Simulation summary

ZrMoN₂ (P6̄m2), (112̄0) surface, 7.3 Å film
functional: DFT-PBE
average nearest-neighbor distance ⟨dNN⟩: 2.057 Å
film thickness measured between the outermost atomic centers: 6.056 Å
shortest nearest-neighbor distance: 2.019 Å

α-gallia (R3̄c), (0001) surface, 4.5 Å film
functional: HSE06@PBE
theoretical band gap Eg: 4.09 eV
observed: bulk Ga2O3 (α, corundum, R-3c): band gap 5.1 eV

InVC₂ (R3m)
functional: DFT (LDA)
hole effective mass (harmonic mean over directions): 0.743 m₀

AuPdSn₂ (P3̄m1), (112̄0) surface, 8.5 Å film
functional: PW91
theoretical band gap Eg: 0.00 eV